ZnInGaO4 (space group R3m), Sb on Ga's site, ordered model, neutral, 1e20 defects/cm³ by r2SCAN + T-matrix and Boltzmann transport (remark: this method missed its lab check; the real, disordered material conducts heat much less well; rough, as an atom is too loosely held to be harmonic) → average inverse relaxation time for phonon-defect scattering at 0.5 THz (mass term only) 0.0032 ns⁻¹, average inverse relaxation time for phonon-defect scattering at 1 THz (mass term only) 0.053 ns⁻¹, average inverse relaxation time for phonon-defect scattering at 1.5 THz (mass term only) 0.31 ns⁻¹, average inverse relaxation time for phonon-defect scattering at 2 THz (mass term only) 1.1 ns⁻¹, average inverse relaxation time for phonon-defect scattering at 3 THz (mass term only) 2.4 ns⁻¹, average inverse relaxation time for phonon-defect scattering at 4 THz (mass term only) 23 ns⁻¹